With r²SCAN, we obtain for Fe2Pd [Fd-3m] a lowest optical phonon frequency at Γ (imaginary shown as negative) of 102.8 cm⁻¹.